Computed values

According to r2SCAN, tetragonal Ir2CoV (P4/mmm) has a formation energy per atom of -0.4 eV atom⁻¹.